Simulation summary

Within Meep, on r2SCAN+rVV10 with the gap of HSE06, lithium indium gallium telluride (Li4InGa3Te8) (P-4, no. 81) is found to have a wire-grid polarizer extinction ratio at 248 nm of 62.0 dB and a WGP transmission T (λ = 248 nm) of 41 %.
Within DFT-r2SCAN, strontium hafnium oxide (Sr2HfO4) (P4_2/ncm, no. 138) (remark: without LO-TO splitting) is found to have a maximum zone-center phonon frequency (no LO-TO splitting) of 822 cm^-1.
Within r2SCAN+rVV10, In2ZnSeS3 (P2/m, no. 10) is found to have a magnetization M of 0.00 Bohr magnetons per atom.
Within DFT-r2SCAN, Ba2TiTaO6 (Fm-3m) (remark: the magnetic order is undecided) is found to have a highest magnetic moment on any atom of 0.28 μ_B, a saturation magnetization of 0.00 T, an absolute value of the spin polarization at E_F of 0.00 % and an energy of the lowest non-ferromagnetic order relative to the ferromagnetic state of -6 meV per magnetic atom.
Within Boltzmann equation in PET-MAD, on a structure that the potential relaxed and DFT didn't, Pb2GeTa4O13 (P1, no. 1) (temperature: 300) is found to have a ratio of coherences' conductivity κ_C to total lattice thermal conductivity at 300 K (Boltzmann equation, machine-learned force field) of 31.60 %, a four-phonon scattering fraction for heat-carrying phonons at 300 K (BTE, MLIP) of 9.2 %, a κ-weighted median phonon MFP (MLIP, BTE, 300 K) of 3.4 nm, a lattice thermal conductivity κ_a at 300 K (Boltzmann transport, ML potential) of 1.43 W/m-K, a κ_lat along the b axis at 300 K from the phonon Boltzmann equation with a machine-learned potential of 1.73 W/m-K and a lattice thermal conductivity along [001] at 300 K obtained by solving the BTE with MLIP force constants of 1.51 W/m-K.
iridium beryllium boride (IrBeB3) (Pmn2_1, no. 31) was studied in DFT-HSE06, where its magnetization M equals 0.00 Bohr magnetons per atom.
Cs2GeTe3 (C2/m, no. 12) was studied in DFT-HSE06, where its ΔE_f equals -0.78 eV per atom.
Fe2Ti2Ba2As4O (I4/mmm, no. 139) was studied in DFT-r2SCAN, where its planar-surface α_s equals 61 %, its visible light transmission (VLT) at 10 nm film thickness equals 35 %, its localized surface plasmon resonance quality factor −ε_1/ε_2 at 633 nm equals 0.00, its reflectivity R(λ = 633 nm) equals 40 % and its CIELAB a* − b* equals -4.0.
Hf4Y2NaC2N5 (R-3m, no. 166) (temperature: 300) was studied in DFT-HSE06, where its phonon thermal conductivity along c at 300 K from Boltzmann transport calculations with the HSE06 hybrid functional equals 3.38 W/m-K.
yttrium indium oxide (Y4In2O9) (Cmc2_1, no. 36) was studied in DFT-HSE06, where its calculated minimum direct band gap equals 4.22 eV, its density equals 5.67 g/cc and its ΔE vs. competing phases equals 33 meV/atom.
Cu2SiO3 (Cmc2_1, no. 36) was studied in AMSET without the carriers' screening of phonons (r2SCAN's bands fitted to HSE06's, with spin-orbit coupling), where its μ_h (AMSET, 900 K) equals 1 cm²/(V s), its AMSET power factor S²σ at optimal hole doping at 900 K equals 4.4 μW/(cm K²), its AMSET thermopower at 900 K for 10¹⁹ cm⁻³ hole doping equals 627 uV/K, its peak p-type ZT at 900 K with an assumed lattice thermal conductivity equals 0.35, its hole drift mobility along the second-best axis at T = 900 K from AMSET equals 0.0 cm²/(V s) and its Fröhlich scattering rate for holes in the pristine material at 900 K equals 755.5 per ps.
zinc molybdenum nitride (ZnMoN2) (P6_3/mmc, no. 194) (temperature: 300) was studied in Boltzmann equation in PET-MAD, on a structure that the potential relaxed and DFT didn't, where its mean LTC at 300 K (phonon Boltzmann equation, machine-learned force field) equals 21.09 W/m-K, its phonon thermal conductivity in the direction of highest conductivity at 300 K from Boltzmann transport calculations with an ML potential equals 27.34 W/m-K, its phonon thermal conductivity κ_ph in the direction where it is lowest, from the Boltzmann equation with an ML potential at 300 K equals 8.59 W/m-K, its ratio of κ_L along the most conductive direction to that along the least conductive at 300 K (Boltzmann transport, ML interatomic potential) equals 3.18, its orientation-averaged phonon thermal conductivity at 300 K excluding phonon-isotope scattering (BTE with MLIP force constants) equals 24.53 W/m-K and its average phonon linewidth-to-frequency ratio at 300 K from the Boltzmann transport equation with a machine-learned interatomic potential equals 0.85 %.